Zr5Co (space group Cm); DFT (r2SCAN); Zr 4d electron count per atom (filled states) 3.1; EF-referenced center of mass of the occupied Zr 4d partial DOS -1.52 eV; Co 3d electron count per atom (filled states) 7.8; EF-referenced center of mass of the occupied Co 3d partial DOS -2.10 eV
Ba3Np2N6 (space group I4/mmm); DFT (r2SCAN); ρλ along the worst axis 680 ×10⁻¹⁶ Ω m²; transport spin polarization 20 %